crystal	system	functional	remark	result
N-decorated O vacancy near the interface of amorphous Al₂O₃ on amorphous InGaZn₄O₇	0.2 Å into the a-Al₂O₃ from interface 1	DFT-HSE06	one site in one model; the defect moves or rebonds away from this site; includes a wider rearrangement of the stack; this method missed its lab check	E(+4/+2) − EV, with EV of amorphous InGaZn₄O₇ 1.10 eV
an O vacancy with added N near the interface of amorphous HfO2 on amorphous InGaZn4O7	2.7 Å into the amorphous InGaZn4O7 from interface 1	DFT-HSE06	one site in one model; a metastable level; the glass itself may hold the carrier; the defect moves or rebonds away from this site; includes a wider rearrangement of the stack; an unsure charge correction; its depth differs with its charge; this method missed its lab check	E(+4/+3) − EV, with EV of amorphous InGaZn₄O₇ 2.35 eV